Q: What does r2SCAN+rVV10 shifted to the HSE06 gap give for C₂I₂O₂Re (space group R3̄)?
A: The calculated onset above band gap is 0.22 eV, the onset of direct absorption at 10 per μm is 2.14 eV, the direct absorption at 589 nm is 8.1 per μm and the efficiency of an ideal solar cell 0.5 μm thick by direct absorption is 21.1 %.

Task: estimate the r2SCAN shifted to the HSE06 gap result for Li₇Se₆U (space group R3).
Answer: calculated onset above band gap 0.24 eV, onset of direct absorption at 10 per μm 2.65 eV, direct absorption at 589 nm 0.00 per μm and efficiency of an ideal solar cell 0.5 μm thick by direct absorption 11.6 %

Task: estimate the r2SCAN shifted to the HSE06 gap result for BaCu4Se3 (space group Cmcm).
Answer: calculated onset above band gap 0.51 eV, onset of direct absorption at 10 per μm 2.21 eV, direct absorption at 589 nm 8.3 per μm and efficiency of an ideal solar cell 0.5 μm thick by direct absorption 16.6 %

Q: What does r2SCAN shifted to the HSE06 gap give for F₃Nb₂O₂ (space group C2/c)?
A: The calculated onset above band gap is 0.40 eV, the onset of direct absorption at 10 per μm is 1.55 eV and the efficiency of an ideal solar cell 0.5 μm thick by direct absorption is 21.3 %.

Q: What does r2SCAN+U+rVV10 shifted to the HSE06 gap give for Cs2TlTiBr6 (space group P-1)?
A: The calculated onset above band gap is 0.30 eV, the onset of direct absorption at 10 per μm is 4.05 eV, the direct absorption at 589 nm is 0.00 per μm and the efficiency of an ideal solar cell 0.5 μm thick by direct absorption is 3.2 %.

Q: What does r2SCAN+rVV10 shifted to the HSE06 gap give for Li₃ScTe₆Y₂ (space group C2/m)?
A: The calculated onset above band gap is 0.85 eV, the onset of direct absorption at 10 per μm is 2.47 eV, the direct absorption at 589 nm is 0.00 per μm and the efficiency of an ideal solar cell 0.5 μm thick by direct absorption is 9.2 %.

Q: What does r2SCAN+rVV10 shifted to the HSE06 gap give for Ag₂Cs₃NaP₂ (space group Pm)?
A: The calculated onset above band gap is 0.18 eV, the onset of direct absorption at 10 per μm is 2.13 eV, the direct absorption at 589 nm is 8.6 per μm and the efficiency of an ideal solar cell 0.5 μm thick by direct absorption is 26.1 %.

Q: What does r2SCAN shifted to the HSE06 gap + SOC give for ZnBeTe2 (space group P3m1)?
A: The calculated onset above band gap is 0.60 eV, the onset of direct absorption at 10 per μm is 3.78 eV, the direct absorption at 589 nm is 0.00 per μm and the efficiency of an ideal solar cell 0.5 μm thick by direct absorption is 6.3 %.

Q: What does r2SCAN+rVV10 shifted to the HSE06 gap give for Ba2CdTe2F2 (space group P-4m2)?
A: The calculated onset above band gap is 0.13 eV, the onset of direct absorption at 10 per μm is 3.81 eV, the direct absorption at 589 nm is 0.00 per μm and the efficiency of an ideal solar cell 0.5 μm thick by direct absorption is 7.8 %.

Q: What does r2SCAN+rVV10 shifted to the HSE06 gap give for CaCe₂Rb₂S₆ (space group C2/m)?
A: The calculated onset above band gap is 0.21 eV, the onset of direct absorption at 10 per μm is 2.77 eV, the direct absorption at 589 nm is 0.00 per μm and the efficiency of an ideal solar cell 0.5 μm thick by direct absorption is 8.7 %.

Task: estimate the r2SCAN+rVV10 shifted to the HSE06 gap result for Tl2ThSe3 (space group C2/m).
Answer: calculated onset above band gap 0.27 eV, onset of direct absorption at 10 per μm 2.90 eV, direct absorption at 589 nm 0.00 per μm and efficiency of an ideal solar cell 0.5 μm thick by direct absorption 8.9 %

Task: estimate the r2SCAN+rVV10 shifted to the HSE06 gap result for BaS₄Y₂ (space group Pnma).
Answer: calculated onset above band gap 0.78 eV, onset of direct absorption at 10 per μm 4.06 eV, direct absorption at 589 nm 0.00 per μm and efficiency of an ideal solar cell 0.5 μm thick by direct absorption 2.0 %

Q: What does r2SCAN shifted to the HSE06 gap give for MgSiSr (space group Pnma)?
A: The calculated onset above band gap is 0.23 eV, the onset of direct absorption at 10 per μm is 1.55 eV, the direct absorption at 589 nm is 50 per μm and the efficiency of an ideal solar cell 0.5 μm thick by direct absorption is 6.4 %.

Q: What does r2SCAN shifted to the HSE06 gap give for Li₂NbS₄Tl (space group I4̄2m)?
A: The calculated onset above band gap is 0.00 eV, the onset of direct absorption at 10 per μm is 2.57 eV, the direct absorption at 589 nm is 0.00 per μm and the efficiency of an ideal solar cell 0.5 μm thick by direct absorption is 13.6 %.

Q: What does r2SCAN+rVV10 shifted to the HSE06 gap give for InLi₂Te₄Tl (space group I4̄)?
A: The calculated onset above band gap is 0.10 eV, the onset of direct absorption at 10 per μm is 2.15 eV, the direct absorption at 589 nm is 8.1 per μm and the efficiency of an ideal solar cell 0.5 μm thick by direct absorption is 26.0 %.

Task: estimate the r2SCAN+rVV10 shifted to the HSE06 gap result for F₄InO₂ (space group C2/m).
Answer: calculated onset above band gap 0.17 eV, onset of direct absorption at 10 per μm 2.56 eV, direct absorption at 589 nm 0.00 per μm and efficiency of an ideal solar cell 0.5 μm thick by direct absorption 11.5 %